Calculated properties

At the HSE06 on r2SCAN+rVV10 geometries level, Ga-doped polar orthorhombic ZrO2 (Pca2₁) with Ga on 12.5% of cation sites and charge-compensating vacancies on 3.12% of O sites (Zr28Ga4O62 SQS supercell, one configuration, matched to the polar phase's (001) plane at +2% biaxial strain, own lowest-energy orientation) (remark: not checked against measurements; the best-oriented polar phase is strongly distorted) shows a theoretical VBM–CBM gap (counting any defect levels) of 5.37 eV.
According to DFT (PBEsol), Hf0.5Zr0.5O2, polar orthorhombic phase (Pca21) (Hf16Zr16O64 SQS supercell, one configuration, matched to the polar phase's (011) plane at +3% biaxial strain, own lowest-energy orientation) (remark: not checked against measurements) has a theoretical VBM–CBM gap of 4.00 eV.
According to DD-PBE0 on r2SCAN+rVV10 geometries, perovskite (BaZrO3)_8 containing 2 substitutional Hf at Zr positions (one quasi-random cell, stress-free, space group Cmcm) (remark: not checked against measurements; its symmetry isn't settled) has a theoretical VBM–CBM gap of 5.15 eV.
At the HSE06 on r2SCAN+rVV10 geometries level, Ga/Gd co-doped rocksalt AlN with 4.17% Ga and 4.17% Gd on the cation sites (0 GPa, Al44Ga2Gd2N48 quasirandom supercell, single configuration) (remark: this method missed its lab check; 4f levels left out) shows a theoretical VBM–CBM gap (counting any defect levels) of 4.91 eV.
At the HSE06 on r2SCAN+rVV10 geometries level, In/Gd co-doped rocksalt AlN with 12.5% In and 12.5% Gd on the cation sites (0 GPa, Al36In6Gd6N48 quasirandom supercell, single configuration) (remark: this method missed its lab check; 4f levels left out) shows a theoretical VBM–CBM gap (counting any defect levels) of 3.61 eV.
According to r2SCAN+rVV10, Hf0.5Zr0.5O2, tetragonal, S.G. P42/nmc, N on 3.12% of anion sites, compensating O vacancies on 1.56% of O sites (Hf16Zr16O61N2 SQS supercell, one configuration, matched to the polar phase's (111) plane at +2% biaxial strain, own lowest-energy orientation) (remark: not checked against measurements; the tetragonal cell is distorted, and is tetragonal only on average) has a theoretical VBM–CBM gap (counting any defect levels) of 4.16 eV.
According to HSE06 hybrid DFT, wurtzite ZnO doped with 25% Co on the cation sites (0 GPa, Zn36Co12O48 quasirandom supercell, single configuration) (remark: this method missed its lab check; an electronic state is unsure) has a theoretical VBM–CBM gap (counting any defect levels) of 1.91 eV.
At the HSE06 on r2SCAN+rVV10 geometries level, Ca/Ge co-doped rocksalt GaN with 25% Ca and 25% Ge on the cation sites (0 GPa, Ga24Ca12Ge12N48 quasirandom supercell, single configuration) (remark: this method missed its lab check) shows a theoretical VBM–CBM gap (counting any defect levels) of 2.34 eV.
According to r2SCAN+rVV10, vacancy-compensated Sc-doped HfO2 in the antipolar Pbca structure, 6.25% Sc on cation sites, 1.56% V_O on O sites (Hf30Sc2O63 SQS supercell, one configuration, matched to the polar phase's (001) plane at -1% biaxial strain, own lowest-energy orientation) (remark: not checked against measurements) has a theoretical VBM–CBM gap (counting any defect levels) of 3.95 eV.
According to r2SCAN+rVV10, Y-doped polar orthorhombic ZrO2 (Pca2₁) with Y on 12.5% of cation sites and charge-compensating vacancies on 3.12% of O sites (Zr28Y4O62 SQS supercell, one configuration, matched to the polar phase's (001) plane at 0% biaxial strain, own lowest-energy orientation) (remark: not checked against measurements) has a theoretical VBM–CBM gap (counting any defect levels) of 3.87 eV.
At the r2SCAN+rVV10 level, polar orthorhombic Hf0.5Zr0.5O2 (space group Pca2_1) with 12.5% of the cations replaced by Sc and 6.25% by W (0 GPa, Hf13Zr13Sc4W2O64 quasirandom supercell, single configuration) (remark: not checked against measurements) shows a theoretical VBM–CBM gap (counting any defect levels) of 2.72 eV.
According to HSE06 on r2SCAN+rVV10 geometries, anion-doped polar o-HfO2 with 3.12% of the anion sites occupied by N and 1.56% of the O sites vacant as charge compensation (film normal (111), 0% biaxial strain, Hf32O61N2 supercell, collective polarization reversal through the tetragonal phase) has a theoretical VBM–CBM gap (at the transition state) of 5.10 eV.
According to HSE06 on r2SCAN+rVV10 geometries, a bilayer of H-MoSTe (Te-Mo-S from the bottom) on MoSe2 in AbA CaC stacking (sites lettered from the bottom, anions in capitals, strained to a common lattice) (remark: not checked against measurements) has a theoretical VBM–CBM gap of 0.98 eV.
According to DFT (PBEsol), tetragonal (P42/nmc) HfO2 with Al on 6.25% of the cation sites and H on 3.12% of the anion sites (stress-free, one quasi-random Hf30Al2O62H2 cell) (remark: not checked against measurements) has a theoretical VBM–CBM gap (counting any defect levels) of 4.44 eV.
At the HSE06 on r2SCAN+rVV10 geometries level, wurtzite AlN with Y on 8.33% of the cation sites ((0001) film at -1% biaxial strain, one quasi-random Al44Y4N48 cell, lowest unconstrained path found for polarization reversal in 48 formula units) shows a theoretical VBM–CBM gap (at the transition state) of 4.56 eV.
At the optB86b-vdW level, two-layer GaSe in parallel orientation (lower layer AbbA, upper layer BccB) (ε_biaxial = -2%, registry given bottom first, anions in caps) (remark: not checked against measurements) shows a theoretical VBM–CBM gap of 1.88 eV.